Compound  Symmetry  Case  Theory  Remark  Result
Na3Ca3AsSb2  P-62m  -  DFT (PBEsol)  doubtful  electron effective mass 0.19 m_e
Ta2TiSiC4  P3m1  -  DFT (PBEsol)  -  formation energy 0.0 eV/atom
TaMoPt2Al4  Pmmm  -  vdW-DF2  -  density of states within about 0.2 eV of the Fermi level 0.604 states/eV per atom
Zr2InAs  R3m  -  DFT (PBEsol)  -  formation energy -0.7 eV/atom
LuRuSn  P4/nmm  -  DFT (PBEsol)  -  formation energy -0.5 eV/atom
PdO2 (palladium dioxide)  P-3m1  -  r²SCAN+D3(BJ)  -  formation energy -0.4 eV/atom
MgAl2SnO6  R3  +1.5% biaxial strain in the (0001) plane, other dimensions held  DFT (PBEsol)  without LO-TO splitting  highest zone-center phonon 660 cm-1
Zn3SbI3  Pm  -  PET-OMAD-S (machine-learned potential)  -  volume 33 Å³/atom